First-principles data

crystal	space group	system	functional	result
Al2V3N	No. 213	(001) biaxial strain, ε = +2%	DFT (PBEsol)	volume 12.1 A^3/atom
BaSrF4	Pmn21	-	DFT (PBE)	volume 17.1 A^3/atom
MoWN2	No. 25	-	DFT-LDA	DOS within ~0.2 eV of E_F 0.515 states/eV per atom
GaIn3N4	No. 186	-	DFT (PBEsol)	volume 14.4 A^3/atom